Within DFT-HSE06, a neutral germanium-on-silicon antisite defect (next to 4 Ge) in SnSiGe2 (Pm) (calculated in a cell of 32 atoms) is found to have a theoretical gap between filled and empty levels of 0.072 eV. Within r²SCAN+SOC, Y4CBiSb (Cmcm) is found to have a theoretical band gap of 0.00 eV.